compound  case  method  remark  segregation energy at the most stable site, relative to a substitutional site in bulk IrAl (negative = favorable segregation) [eV]
Ir-site Ni at the [1-10] symmetric tilt Σ3 (111) grain boundary in CsCl-type IrAl  solute coverage of one atom per 0.62 nm²  PBEsol  not checked against measurements  -0.30